Simulation summary

Calculations on ordered Cd0.5Zn0.5Se0.5Te0.5 (I212121, orthorhombic) (at a pressure of 8 GPa) with vdW-DF3-opt2 yield a volume per atom of 25.3 Å^3/atom. Calculations on CaRhSiN (P4/nmm, tetragonal) with TPSS yield a volume per atom of 15.7 Å^3/atom.